Computed values

Calculations on BiMg2O2(PO4) in Pnma with r2SCAN yield a density of 5.20 g/cm³, an energy above competing phases of -6 meV/atom and a cohesive energy of 5.11 eV/atom.